Task: estimate the a collision-limit estimate on ωB97M-V//PBE0-D3(BJ) result for the gas-phase reaction Ge(OH)4 → Ge(OH)3 + OH (remark: not checked against measurements).
Answer: log10 of an upper bound on the high-pressure rate constant in s⁻¹ (200 °C) -29.1, log10 of an upper bound on the high-pressure rate constant in s⁻¹ (300 °C) -20.8 and log10 of an upper bound on the high-pressure rate constant in s⁻¹ (400 °C) -14.9

Task: estimate the a collision-limit estimate on ωB97M-V//PBE0-D3(BJ) result for the gas-phase reaction NiCl2(NHMe2) → NiCl2 + HNMe2 (remark: not checked against measurements; unsure, as CCSD(T) disagrees).
Answer: log10 of an upper bound on the high-pressure rate constant in s⁻¹ (200 °C) 2.1, log10 of an upper bound on the high-pressure rate constant in s⁻¹ (300 °C) 4.7 and log10 of an upper bound on the high-pressure rate constant in s⁻¹ (400 °C) 6.6

Task: estimate the a collision-limit estimate on ωB97M(2)//PBE0-D3(BJ) result for the gas-phase reaction Ga(OMe) → Ga + OMe (remark: not checked against measurements).
Answer: log10 of an upper bound on the high-pressure rate constant in s⁻¹ (200 °C) -28.6, log10 of an upper bound on the high-pressure rate constant in s⁻¹ (300 °C) -20.8 and log10 of an upper bound on the high-pressure rate constant in s⁻¹ (400 °C) -15.3

Task: estimate the a collision-limit estimate on PBE0-D3(BJ) result for the gas-phase reaction Rh(acnac)3 → Rh(acnac)2 + acnac (acnac: 4-methylamino-3-penten-2-onato) (remark: not checked against measurements).
Answer: log10 of an upper bound on the high-pressure rate constant in s⁻¹ (200 °C) -7.7, log10 of an upper bound on the high-pressure rate constant in s⁻¹ (300 °C) -2.5 and log10 of an upper bound on the high-pressure rate constant in s⁻¹ (400 °C) 1.1